Compound; System; Functional; Height gained by the oxygen atom after 5.41 fs [Å]; Height gained by the oxygen atom after 12.45 fs [Å]; Height gained by the oxygen atom after 21.87 fs [Å]; Height gained by the oxygen atom after 36.22 fs [Å]; Height gained by the oxygen atom after 57.03 fs [Å]
initially bare W(110), then modified (added O: 21.2 per nm²); recoil ejection of O from the surface, kick along the outward normal to the O atom, which has 1 O-W bond to the surface and is outermost, 0.85 nm² cell at 0 K, one trajectory after a recoil of 9.18 eV; r2SCAN molecular dynamics; 0.53; 1.05; 1.53; 2.04; 2.54